MgPd4H4 (No. 87), (100)-oriented surface by r²SCAN → surface energy 1.07 J/m²
Zr3TaGa2N2 (No. 156), (10-11)-oriented surface by r²SCAN → surface energy 1.60 J/m²
sodalite-type Sr4Al6O12S, (100)-oriented surface by r²SCAN (remark: perhaps lowered by a distortion) → surface energy 1.54 J/m²
Cu13Ga2 (P-1), (11-3) surface by r²SCAN → surface energy 1.38 J/m²
Ti6PtSb (No. 200), (201)-oriented surface by r²SCAN → surface energy 2.07 J/m²
Sc3Ni3Al (No. 63), (131)-oriented surface, spin-unpolarized by r²SCAN → surface energy 1.67 J/m²
Y3Ni3Ga8 (No. 8), (20-1)-oriented surface, spin-unpolarized by r²SCAN → surface energy 1.27 J/m²
K2LiMnH6 (No. 164), (11-20)-oriented surface by r²SCAN → surface energy 0.37 J/m²
KTl2ScF6 (No. 225), (210)-oriented surface by r²SCAN (remark: perhaps lowered by a distortion) → surface energy 0.24 J/m²
epsilon-tantalum mononitride (No. 189), (10-11)-oriented surface by r²SCAN → surface energy 2.58 J/m²
beta-beryllium dihydroxide, (012)-oriented surface by r2SCAN+rVV10 → surface energy 0.88 J/m²
POBr3 (Pnma), (120) surface by r2SCAN+rVV10 → surface energy 0.15 J/m²
ZrCr2 (No. 63), (010)-oriented surface by r²SCAN → surface energy 1.96 J/m²
epsilon-Cu3Sn (No. 59), (100)-oriented surface by r²SCAN → surface energy 1.00 J/m²
sarcopside-type Ni3(PO4)2 (P21/c), (101) surface by r2SCAN+U → surface energy 0.78 J/m²
MgMnGe (No. 129), (001)-oriented surface by r²SCAN → surface energy 0.82 J/m²
LiCaFeN2 (No. 12), (110)-oriented surface by r²SCAN → surface energy 0.93 J/m²
Fe13Ge2 (No. 12), (31-3)-oriented surface by r²SCAN → surface energy 2.19 J/m²
ZnBe3Se4 (No. 121), (110)-oriented surface by r²SCAN → surface energy 0.52 J/m²
MoIr7 (Fm-3m), (331) surface by r²SCAN → surface energy 2.99 J/m²
ordered ScTe0.75Se0.25 (No. 65), (201)-oriented surface by r²SCAN → surface energy 0.44 J/m²
Fe5GeB2 (No. 140), (001)-oriented surface by r²SCAN → surface energy 1.79 J/m²
CaY2O4 (No. 62), (102)-oriented surface by r²SCAN → surface energy 1.24 J/m²
SrLa2Te4 (No. 122), (110)-oriented surface by r²SCAN → surface energy 0.54 J/m²
YBiO4 (No. 13), (010)-oriented surface by r²SCAN → surface energy 1.03 J/m²
anti-Ruddlesden–Popper Ba4As2O (I4/mmm), (103) surface by r2SCAN+rVV10 (remark: perhaps lowered by a distortion) → surface energy 0.62 J/m²
Ti4MoCo (Amm2), (103) surface by r²SCAN → surface energy 2.24 J/m²
wurtzite indium(III) nitride, (11-20)-oriented surface by r²SCAN → surface energy 1.53 J/m²
RbGe3As3 (No. 62), (001)-oriented surface by r2SCAN+rVV10 → surface energy 0.37 J/m²
SrIr2P2 (P3221), (10-10) surface by r²SCAN (remark: may be polar) → surface energy 1.28 J/m²
V6GeP (No. 200), (111)-oriented surface by r²SCAN → surface energy 2.49 J/m²
NiWO4 (nickel(II) tungstate) (No. 13), (110)-oriented surface by r2SCAN+U → surface energy 1.00 J/m²